{"compound": "pristine copper (111) substrate", "system": "surface Cu atom (bonded to 9 Cu, and to C and Ni of the adsorbate; 0.1 Å above the adsorbate-free surface's top heavy atom; one of 3 alike) beside intact adsorbed Ni(CO)4, coverage 1.14 × 10¹⁴ cm⁻²", "method": "RPBE ΔSCF on r2SCAN+rVV10 geometries", "remark": "its lab check passed, but had no case like this", "BE(Cu 2p3/2) relative to the Fermi edge with single-line experimental calibration [eV]": 933.32, "ΔBE(Cu 2p3/2) vs. the substrate peak [eV]": 0.51}